Simulation summary

monoclinic Cr2CuCoO8 (space group C2/m) by WC (remark: doubtful: it includes the strain energy of another functional's geometry) → energy of mixing ΔE_mix (reference states: CuCrO4 and CoCrO4, both in space group Cmcm) -44.20 meV per atom